Simulation summary

* YAlSe3 (space group Pm), (20-1) surface, ending in AlSe (out of AlSe2) over Se, from the bulk band edges: HSE06 CBM depth below vacuum 4.25 eV
* (001)-oriented C6H18MnN4Se3Sn surface (space group P-1), top layer H, then 2 H, from the bulk band edges: HSE06 CBM depth below vacuum 1.93 eV
* (010)-oriented ScVPt2Sn2 surface (space group Pmn21), top layer ScSn, then Pt, from the bulk band edges: HSE06 CBM depth below vacuum 3.85 eV
* FeSnF4 (space group P-1), (101) surface, ending in SnF over F, from the bulk band edges: r²SCAN+U CBM depth below vacuum 2.35 eV